Calculated properties

crystal, symmetry, system, functional, remark, result, expt.
GePd2, P31m, -, r²SCAN+SOC, -, density of electronic states g(E) within roughly 0.4 eV on either side of the Fermi level 0.226 states/eV per atom, -
IrNiY2, P4/mmm, -, DFT-r2SCAN, -, density of electronic states g(E) within roughly 0.4 eV on either side of the Fermi level 0.519 states/eV per atom, -
ordered Bi3Te1.5S2.5, Cm, -, N12, doubtful: it includes the strain energy of another functional's geometry, alloy formation enthalpy from the R-3m parent compounds Bi3Te4 and Bi3S4 9.143 meV/atom, -
Pd4Cu3In2, C2/m, "(100) surface, 8.0 Å film", DFT (LDA), -, calculated bandgap energy 0.00 eV, -
Ag3Pt, Pm-3m, -, DFT-r2SCAN, doubtful, density of electronic states g(E) within roughly 0.4 eV on either side of the Fermi level 0.255 states/eV per atom, -
(110)-oriented MgTe3Zn2 surface, C2221, 17.7 Å thin film, HISS, -, E_vac − E_VBM 6.42 eV, -
InSc2AlO6, Cm, -, DFT-r2SCAN, -, average volume per atom 11.6 A^3/atom, -
Ta2Nb2C3, R-3m, -, DFT-PBEsol, without LO-TO splitting, highest-frequency Γ mode without LO–TO splitting 680 cm-1, -
(010)-oriented Cs2SbTl surface, P21/m, 7.1 Å thin film, DFT-PBEsol, -, electron affinity χ 1.99 eV, -
HfNiPt2, P4/mmm, "substitutional Au impurity at the Ni site, Au doping level: 25%", r²SCAN+rVV10, -, density of electronic states g(E) within roughly 0.4 eV on either side of the Fermi level 0.459 states/eV per atom, -
La2Ni2Sn, P4/mbm, -, DFT-PBEsol, -, density of electronic states g(E) within roughly 0.4 eV on either side of the Fermi level 0.719 states/eV per atom, -
galena (PbS), -, "(110) surface, 8.3 Å thin film", DFT-PBEsol, -, E_vac − E_VBM 4.62 eV, PbS (Fm-3m): ionisation energy = 5 eV (photoemission threshold)
LaMgRhSi2, I-4m2, "substitutional Zn impurity at the Si site, 1-in-10 replacement", DFT-r2SCAN, -, density of electronic states g(E) within roughly 0.4 eV on either side of the Fermi level 0.548 states/eV per atom, -
Hf3Se2, I4/mmm, "2D form, 3 monolayers", r²SCAN+rVV10, -, density of electronic states g(E) within roughly 0.2 eV on either side of the Fermi level 0.288 states/eV per atom, -
CaPd2Zn2, I4/mmm, "neutral Zn vacancy (4-fold site), 30-atom cell", DFT-PBEsol, -, density of electronic states g(E) within roughly 0.4 eV on either side of the Fermi level 0.327 states/eV per atom, -
Cu2HgS2SeSiTe, P1, -, PBEsol+D3(BJ), doubtful: it includes the strain energy of another functional's geometry, alloy formation enthalpy from the C2 parent compounds Cu2HgSiS2Se2 and Cu2HgSiS2Te2 6.059 meV/atom, -